Calculated properties

With r²SCAN, we obtain for Cl substituted for Mo at the coincidence interface of tetragonal MoSi₂(110) and the TiN(001) surface (solute on the most open Mo site, one per 1.06 nm², 6:12 cell match, 1.7° rotation, TiN strain 2.7% and -3.8%) (remark: not checked against measurements; an idealized interface, with no sites tried inside the TiN; the solute relaxes over 1 Å off that site) a segregation energy relative to a substitutional site in bulk MoSi₂ (negative = favorable segregation) of -4.69 eV.